First-principles data

According to r²SCAN, Zr<sub>3</sub>AlC<sub>2</sub> MAX phase(10-11) surface [No. 194] has a surface energy of 2.06 J/m2.

According to r²SCAN, Sc<sub>4</sub>Co<sub>3</sub>Ru(113) surface [No. 123] has a surface energy of 2.04 J/m2.

At the r²SCAN level, the (310) surface of Ta2Au [P42/mnm] shows a surface energy of 2.41 J/m2.

According to r²SCAN, the (10-11) surface of CaTi11B24 [R-3m] has a surface energy of 2.90 J/m2.

At the r2SCAN+rVV10 level, K<sub>2</sub>Zn<sub>3</sub>Te<sub>4</sub>(001) surface [No. 72] shows a surface energy of 0.29 J/m2.

According to r²SCAN, K2NiF4-type Sr<sub>2</sub>ZrO<sub>4</sub>(110) surface has a surface energy of 0.96 J/m2.

According to r²SCAN, the (01-11) surface of DyFe2Al [P-3m1] has a surface energy of 1.61 J/m2.

According to r²SCAN, Ba<sub>3</sub>PdZn<sub>2</sub>(201) surface [No. 62] has a surface energy of 0.40 J/m2.